First-principles data

DFT-r2SCAN gives B4Ga8O18 (#8) a distance to the convex hull of 31 meV atom⁻¹, a cohesive energy of 5.51 eV per atom and a ρ_calc of 4.35 g cm⁻³.